Calculated properties

adsorbate-free Mo(110), Hf atom (in C6H18HfN3; bonded to 3 N, and to 2 Mo of the surface) of the adsorbed product of the step Hf(NMe2)4 → Hf(NMe2)3* + NMe2*, at a coverage of 0.89/nm² by r2SCAN ΔSCF on r2SCAN+rVV10 geometries (remark: its lab check passed, but had no case like this; its calibration, in a metal, may not carry over; the product may have lower forms; less sure for a transition metal in a compound) -> Fermi-referenced Hf 4f7/2 XPS binding energy calibrated to a single measured peak 14.92 eV
gas-phase dissociative ionization e⁻ + GeMeBr3 → GeMeBr2 + Br⁺ + 2 e⁻ by CCSD(T)//ωB97X-D3(BJ) (remark: not checked against measurements) -> thermochemical reaction threshold ΔE(0 K) 15.04 eV